Computed values

Al at the Ir Σ3 (112)[1-10] symmetric tilt GB (fcc) (replacing Ir at the most compressed boundary site, coverage of one solute atom per 0.72 nm²) was studied in DFT-r2SCAN (remark: this method missed its lab check), where its ΔE_seg (bulk Ir substitutional reference, negative = exothermic segregation) equals 0.21 eV.